{"formula": "KCdCO3F", "sg": "P-6c2", "case": "nitrogen on the oxygen site, 1 in 18", "xc": "MACE-MPA-0+D3(BJ) (machine-learned potential)", "substitutional energy [eV]": 4.31}
{"formula": "CuNiIrS4", "sg": "Imma", "case": "manganese on the nickel site, 1 in 4", "xc": "optB88-vdW", "remark": "doubtful: it includes the strain energy of another functional's geometry", "substitutional energy [eV]": -0.91}
{"formula": "Nb6RuAu", "sg": "Pm-3", "case": "silver on the gold site, 1 in 4", "xc": "DFT-HSE06", "substitutional energy [eV]": 1.40}
{"formula": "Y2AgAl8", "sg": "Cmmm", "case": "zinc on the aluminum site (site 2 of 3), 1 in 24", "xc": "DFT-r2SCAN", "substitutional energy [eV]": 0.00}
{"formula": "ordered Hf0.75Zr0.25O2", "sg": "I-42m", "case": "bismuth on the zirconium site, 1 in 5", "xc": "DFT-HSE06", "remark": "doubtful: it includes the strain energy of another functional's geometry", "substitutional energy [eV]": 9.13}
{"formula": "Hf5TaC4N2", "sg": "P-3m1", "case": "Na substituting for Hf (site 3 of 3), 1 in 15", "xc": "MS1", "remark": "doubtful: it includes the strain energy of another functional's geometry", "substitutional energy [eV]": 3.54}
{"formula": "Mg6IrZn", "sg": "I4/mmm", "case": "tin on the zinc site, 1 in 9", "xc": "rMS-RPBEl", "remark": "doubtful: it includes the strain energy of another functional's geometry", "substitutional energy [eV]": 0.49}
{"formula": "MgSc6In", "sg": "P4/mmm", "case": "Cd substituting for Sc (next to 2 In, 2 Mg and 8 Sc), 1 in 24", "xc": "PET-MAD-S 1.6 (machine-learned potential)", "substitutional energy [eV]": -0.39}